First-principles data

SiC [F4̄3m], recoil event initiated on the carbon sublattice, PKA bonded to 4 Si, 184-atom supercell, 0 K, recoil along [0.17 -1 0.01], 48° from the direction to a bonded neighbor, impact parameter 0.7 Å relative to the C atom 4.3 Å ahead by r2SCAN molecular dynamics → max. KE of any other atom (E_PKA = 11.9 eV) 1.9 eV, max. KE of any other atom (E_PKA = 14.3 eV) 2.0 eV, max. KE of any other atom (E_PKA = 17.2 eV) 2.1 eV, max. KE of any other atom (E_PKA = 18.8 eV) 2.1 eV, max. KE of any other atom (E_PKA = 20.6 eV) 1.4 eV
BN [F4̄3m], γ-line for a rigid shift of 1/6[112̄] on the (111) plane, glide-set plane, 2% in-plane biaxial compression by r²SCAN (remark: not checked against measurements) → unstable stacking energy, atoms relaxed only perpendicular to the fault plane 4140 mJ/m², normalized displacement at the GSFE curve maximum, with atoms relaxed only normal to the fault plane 0.5, τ_max (relaxed only along the normal) 92.98 GPa, GSFE at full slip (normal relaxation only) 152 mJ/m²